Computed values

Formula  Symmetry  Method  Cell volume per atom [Å³/atom]
MgSc2Ni  P4/mmm  DFT-LDA  18
Zr3S4Se2  P31m  rev-vdW-DF2  24
ZrZnAl2  P4/mmm  MS-PBEl  17
full-Heusler VFe2Ga  -  DFT (PBEsol)  11
Rb3YI6  R-3  hybrid DFT (HSE06)  52
Ga2BP3  Imm2  rMS-RPBEl  17
SrBi2Sc2O7  R32  MS-PBEl  20
SrCaZn  P4/nmm  r2SCAN+D3(BJ)  34
HfGaSi  Imma  SG4  16
BaTe3  P-421m  DFT (r2SCAN)  36
CsKTlTaSe4  I222  DFT (r2SCAN)  35
TiVPd8  P4/m  DFT (r2SCAN)  15